GGA-PBEsol gives a (100) film of NiSi₂Ti (about 8 Å thick (on the ordered crystal's own axes), with Ta for the outermost Ti) a work function φ of 4.52 eV.
RPBE gives the (11-20) facet of Al₂AsP [R-3m] (5.5 Å film) a work function φ of 4.49 eV.